Simulation summary

| Compound | Space group | Theory | Electron effective mass [electron masses] |
|---|---|---|---|
| K2Li4AsP | Pmm2 | r2SCAN | 0.32 |